Computed values

C11b niobium disilicide (I4/mmm), +4.5% shear deformation between [100] and [001] / DFT-LDA / D(E) averaged from about 0.2 eV below to about 0.2 eV above E_F: 0.323 states/eV per atom / mean magnitude of the group velocity on the Fermi surface: 6.619 10⁵ m/s / energy difference ΔE with respect to the unstrained lattice: 16.75 meV per atom / shear component of the stress tensor: 8.469 GPa
Pt₂Ge₃Se₅ (R3̄m) / PET-MAD-S 1.6 (machine-learned potential) / bulk modulus B_0: 80 GPa